{"compound": "KMgRhCl₆", "space_group": "P312", "method": "LDA", "mean electronic relative permittivity": 3.322, "long-wavelength refractive index (mean over directions)": 1.823, "birefringence (extraordinary less ordinary index)": -0.230}
{"compound": "Nb₃Se₂", "space_group": "R3̄m", "method": "PBEsol", "remark": "without LO-TO splitting", "highest zone-center phonon frequency [cm-1]": 275}
{"compound": "ordered NaKS₀.₅Se₀.₅", "space_group": "P4mm", "method": "r2SCAN+rVV10", "mean electron effective mass [m_e]": 0.30}
{"compound": "Sn2PtS4Se2", "space_group": "P3m1", "method": "HSE06+D3(BJ)", "calculated band gap [eV]": 1.07}
{"compound": "B₆P₂AsSb₃", "space_group": "P3m1", "method": "PBEsol", "lowest optical phonon at the zone centre (negative if imaginary) [cm⁻¹]": 62.98}
{"compound": "Sb2O5", "space_group": "Fdd2", "system": "+2% biaxial strain in the (001) plane", "observed": "Sb2O5 (phase not stated): static permittivity = 20 (anodic passive film on the metal)", "method": "r2SCAN", "static dielectric constant": 9.2}
{"compound": "Hf4BN3", "space_group": "Pm-3m", "method": "PET-OMAD-S (machine-learned potential)", "volume [Å³/atom]": 11.9}
{"compound": "Cr3FeAl4", "space_group": "P4/mmm", "method": "MS-B86bl", "remark": "not the ground state", "volume [Å³/atom]": 13.6}